Simulation summary

r2SCAN gives a regular O atom (as a self-trapping site) near the interface of amorphous HfO2 on amorphous In3GaZn2O8 (1.3 Å into the amorphous In3GaZn2O8 from interface 1, at a site bonded to 1 Hf + 2 In) (remark: one site in one model; one charge is only metastable; the glass itself may hold the carrier; the same calculation in HSE06 missed its lab check) a (+2/0) charge transition level above the a-In3GaZn2O8 VBM of -0.73 eV.